transition-state theory on PBEsol with r2SCAN+rVV10's prefactor run on isolated Co adatom on Al(111) under 1.5% biaxial compressive strain (remark: not checked against measurements; the adatom is metastable, as it's lower once it enters or rearranges the surface; functionals disagree on its spin; only a scale, as the barrier is under 3 kT) finished: rate per path of hopping in the easiest direction (25 °C) = 4.4e+11 s⁻¹, rate per path of hopping in the easiest direction (100 °C) = 6.8e+11 s⁻¹, rate per path of hopping in the easiest direction (250 °C) = 1.1e+12 s⁻¹, rate per path of hopping in the easiest direction (400 °C) = 1.5e+12 s⁻¹